low-density amorphous InGaZnO₄ (4.75 g/cm³), O atom (neighbours Zn at 1.87 Å (which has 3 O), In at 2.09 Å (5 O), In at 2.10 Å (5 O)), defect-free, quenched sample 4, 1 eV broadening, energy scale calibrated to ZnO's measured peak
functional: LAK with a full core hole on r2SCAN geometries
remark: not checked against measurements; a learned potential made the glass
σ_peak (O K-edge absorption, 1st of 4 peaks): 0.93 Mb
O K-edge XAS intensity at the top of peak 2 of 4 (as a cross section): 0.75 Mb
absolute height of the 3rd of 4 oxygen K-edge absorption peaks: 0.61 Mb
σ_peak (O K-edge, peak 4 of 4): 0.59 Mb

amorphous In-Ga-Zn oxide (In:Ga:Zn = 1:3:2), mean spectrum of 32 random O atoms, defect-free, 1 eV broadening, energy scale calibrated to ZnO's measured peak
functional: r2SCAN with a full core hole
remark: not checked against measurements; a learned potential made the glass
X-ray absorption cross section at the single peak of the oxygen K edge: 1.00 Mb

amorphous multicomponent oxide with In, Ga and Zn cations in a mole ratio of 5:1:3, O atom (neighbours Ga at 1.82 Å (which has 4 O), Zn at 1.95 Å (5 O), Zn at 2.00 Å (4 O)), defect-free, quenched sample 4, 1 eV broadening, energy scale calibrated to ZnO's measured peak
functional: LAK with a full core hole on r2SCAN geometries
remark: not checked against measurements; a learned potential made the glass
σ_peak (O K-edge absorption, 1st of 3 peaks): 0.81 Mb
O K-edge XAS intensity at the top of peak 2 of 3 (as a cross section): 1.04 Mb
absolute height of the 3rd of 3 oxygen K-edge absorption peaks: 0.44 Mb

amorphous indium gallium oxide with an atomic In:Ga ratio of 1:1, O atom (neighbours In at 2.16 Å (which has 6 O), In at 2.16 Å (6 O), In at 2.22 Å (5 O), In at 2.32 Å (4 O); 3.7 Å from the defect) at an O vacancy (charge 0; the missing O was bonded to 4 In; nearest metals In at 1.7 Å, In at 2.1 Å, In at 2.5 Å, In at 2.6 Å and Ga at 3.8 Å), 1 eV broadening, energy scale calibrated to ZnO's measured peak
functional: r2SCAN with a full core hole
remark: not checked against measurements; a learned potential made the glass; includes a lasting rearrangement of the glass
σ_peak (O K-edge absorption, 1st of 3 peaks): 1.10 Mb
O K-edge XAS intensity at the top of peak 2 of 3 (as a cross section): 0.89 Mb
absolute height of the 3rd of 3 oxygen K-edge absorption peaks: 0.51 Mb

amorphous In-Ga-Zn oxide (In:Ga:Zn = 4:2:3), O atom (of a hydroxyl; neighbours Zn at 1.98 Å (which has 4 O), Zn at 2.05 Å (4 O), Zn at 2.06 Å (4 O); H at 0.989 Å; 0.99 Å from the defect) at interstitial H (charge +1; as a hydroxyl; nearest metals Zn at 2.3 Å, Zn at 2.4 Å, Zn at 2.8 Å, In at 2.9 Å and Zn at 2.9 Å), 1 eV broadening, energy scale calibrated to ZnO's measured peak
functional: LAK with a full core hole on r2SCAN geometries
remark: not checked against measurements; a learned potential made the glass
σ_peak (O K-edge absorption, 1st of 3 peaks): 1.05 Mb
O K-edge XAS intensity at the top of peak 2 of 3 (as a cross section): 1.44 Mb
absolute height of the 3rd of 3 oxygen K-edge absorption peaks: 0.48 Mb

amorphous multicomponent oxide with In, Ga and Zn cations in a mole ratio of 1:1:4, O atom (neighbours Ga at 1.83 Å (which has 4 O), Zn at 2.00 Å (4 O), Ga at 2.07 Å (5 O), Zn at 2.07 Å (5 O)), defect-free, quenched sample 2, rearranged to a lower form, 1 eV broadening, energy scale calibrated to ZnO's measured peak
functional: r2SCAN with a full core hole
remark: not checked against measurements; a learned potential made the glass
σ_peak (O K-edge absorption, 1st of 2 peaks): 1.24 Mb
O K-edge XAS intensity at the top of peak 2 of 2 (as a cross section): 0.77 Mb

amorphous multicomponent oxide with In, Ga and Zn cations in a mole ratio of 3:1:2, O atom (of a hydroxyl; neighbours Zn at 2.02 Å (which has 4 O), In at 2.13 Å (5 O), In at 2.38 Å (5 O); H at 0.970 Å; 0.97 Å from the defect) at interstitial H (charge +1; as a hydroxyl; nearest metals Zn at 2.5 Å, In at 2.5 Å, Zn at 2.7 Å, In at 2.8 Å and Ga at 3.5 Å), 1 eV broadening, energy scale calibrated to ZnO's measured peak
functional: r2SCAN with half a core hole
remark: not checked against measurements; a learned potential made the glass; includes a lasting rearrangement of the glass
σ_peak (O K-edge absorption, 1st of 3 peaks): 1.41 Mb
O K-edge XAS intensity at the top of peak 2 of 3 (as a cross section): 0.76 Mb
absolute height of the 3rd of 3 oxygen K-edge absorption peaks: 0.57 Mb

amorphous multicomponent oxide with In, Ga and Zn cations in a mole ratio of 1:2:1, O atom (neighbours Ga at 1.83 Å (which has 4 O), Ga at 1.85 Å (4 O), Zn at 1.99 Å (4 O); 3.11 Å from the defect) at an O vacancy (charge +2; the missing O was bonded to 3 Ga; nearest metals Ga at 2.5 Å, Ga at 2.6 Å, Ga at 2.8 Å, Zn at 3.5 Å and Ga at 3.6 Å), 1 eV broadening, energy scale calibrated to ZnO's measured peak
functional: r2SCAN with half a core hole
remark: not checked against measurements; a learned potential made the glass; includes a lasting rearrangement of the glass
σ_peak (O K-edge absorption, 1st of 4 peaks): 0.76 Mb
O K-edge XAS intensity at the top of peak 2 of 4 (as a cross section): 1.42 Mb
absolute height of the 3rd of 4 oxygen K-edge absorption peaks: 0.87 Mb
σ_peak (O K-edge, peak 4 of 4): 0.61 Mb